1. bare MgO(100), surface Mg atom (bonded to 5 O, and to O of the adsorbate; 0.1 Å above the adsorbate-free surface's top heavy atom) beside intact adsorbed AlMe2(OiPr), coverage 0.71 per nm²: r²SCAN+rVV10 shortest Mg–O bond length 2.02 Å, max. Mg-O bond distance 2.28 Å, Mg(surface)-O(adsorbate) bond distance 2.04 Å